compound  case  method  remark  Fermi contact coupling A_iso of ¹⁷O [MHz]  principal ¹⁷O HFCC (smallest in magnitude) [MHz]  intermediate-magnitude ¹⁷O A-tensor principal component [MHz]  oxygen-17 principal hyperfine parameter A of largest magnitude [MHz]
amorphous multicomponent oxide with In, Ga and Zn cations in a mole ratio of 1:1:2  O atom (neighbours Ga at 1.88 Å (which has 4 O), Zn at 2.00 Å (4 O), In at 2.10 Å (4 O), Zn at 2.21 Å (5 O); 3.78 Å from the defect) at an O vacancy (charge +1; the missing O was bonded to 2 In and 2 Zn; nearest metals In at 2.0 Å, Zn at 2.0 Å, In at 2.5 Å, Zn at 2.6 Å and Zn at 3.5 Å)  r²SCAN  not checked against measurements; a learned potential made the glass; this form is never the stable one in HSE06  -26.5  -18.3  -18.5  -42.7